Calculated properties

With r²SCAN+rVV10, we obtain for the band of the Si-O stretch of OH bonded to Mo and Si (one mode per cell) at the reacting site after the step O-MoOCl3* + H → O-MoOCl2* + HCl (earlier: MoOCl4 binds at O-H and loses Cl as HCl) on hydroxylated (101) face of α-cristobalite SiO2 with 4.9 OH nm⁻² present as single silanols (1.6 nm² supercell) (remark: such values missed their lab check in r2SCAN+rVV10; the product may have lower forms; less sure, as it couples to atoms that were held) a harmonic vibrational wavenumber ν̃ of 830 1/cm.